First-principles data

According to PBEsol, a nanosheet of WSeTe (ε_biax = +1.2% in plane) has a calculated Eg of 1.14 eV.

At the PET-OMat-S (machine-learned potential) level, Cs2MoNaF6 (Fm-3m) (+2.4% biaxial strain in the (111) plane) (remark: without LO-TO splitting) shows an ω_max(Γ) of 462 cm-1.

According to PBE+U, SrZnOTe (Cmcm) has a calculated Eg of 0.68 eV.

According to PBE, TiWCo4 (F-43m, cubic) has an average volume per atom of 12.1 A^3/atom.

Experiment gives BN (hexagonal, P63/mmc) at ambient pressure a band gap of 5.97 eV (single crystal). According to AM05, BN (Fmm2) (at 2 GPa) has a calculated Eg of 3.10 eV.

According to r2SCAN, PbSrTi2O6 (Amm2, orthorhombic) (same cell size and shape as BaSrTi2O6) has a calculated direct gap Eg,dir of 2.978 eV.

At the PBE level, Ni2PBr (P3m1, trigonal) shows an average volume per atom of 18.2 A^3/atom.

At the MACE-MPA-0 (machine-learned potential) level, LaAl2C (P6_222, hexagonal) shows a C44 of 18.37 GPa and a Poisson's ratio (Voigt–Reuss–Hill average) of 0.425.

According to SevenNet-0 (machine-learned potential), Ba2Ag2PBi (P-6m2, hexagonal) (remark: without LO-TO splitting) has an ω_max(Γ) of 137 cm-1.

At the PBEsol level, a nanosheet of W3S4Se2 (ε_biax = +1.2% in plane) shows an average electron effective mass of 0.30 mₑ.

At the PBE level, AuCuFe2P2 (P-4m2, tetragonal) shows an average volume per atom of 13.9 A^3/atom.

According to PBE, HfZrC2O8 (I-4m2, tetragonal) (under 1.5 GPa) (remark: doubtful: the k-points may have missed a band edge, or a crossing of bands) has a hole effective mass mh* harmonically averaged over directions of 2.140 mₑ.

According to optB88-vdW, GeC3O8 (C2, monoclinic) (ε_biax = +3% in the (001) plane) has a hole effective mass mh* harmonically averaged over directions of 2.035 mₑ.

At the PBE level, B2 RuSi shows a bulk modulus B0 of 254 GPa.

At the MACE-MPA-0 (machine-learned potential) level, Y2PCl3 (P4/mmm, tetragonal) shows a lowest zone-centre optic mode frequency (negative when imaginary) of 29.36 cm-1.

According to rigid-ion Morse (force field), ZrGe2SiO8 (C2/m, monoclinic) has an average volume per atom of 9.9 A^3/atom.

At the GFN1-xTB (tight binding) level, ordered WS0.5Se1.5 (P3m1, trigonal) (ε_biax = -0.75% in the (0001) plane) shows an energy relative to the unstrained structure of 1.363 meV atom⁻¹ and a mean in-plane stress σ∥ (positive = tensile) of -1.627 GPa.

At the LDA level, KHgCl3 (Pm-3m, cubic) (under 0.5 GPa) shows a density of states within about 0.2 eV of the Fermi energy of 0.083 states/eV per atom.

At the PET-OMat-S (machine-learned potential) level, RuFe (Cmmm, orthorhombic) (under 8 GPa) shows an average volume per atom of 12.7 A^3/atom.

According to SevenNet-0 (machine-learned potential), FeNi3 (Pmmm) has a formation energy of -0.04 eV per atom.

At the PET-MAD-S 1.6 (machine-learned potential) level, TaGe (P6_3/mmc, hexagonal) shows a formation energy of 0.35 eV per atom.

According to rVV10, TiPBr (P-6m2, hexagonal) (+1.5% biaxial (0001) strain at constant perpendicular cell length) (remark: without LO-TO splitting) has an ω_max(Γ) of 412 cm-1.

According to PBEsol, NbWO4 (Cmmm) (-0.75% uniaxial strain along [100]) has a calculated Eg of 0.00 eV.

At the PET-OMAD-S (machine-learned potential) level, ordered InP0.5As0.5 (Pm, monoclinic) (56% unlike-species pairs, Pm ordering) shows an average volume per atom of 26.8 A^3/atom.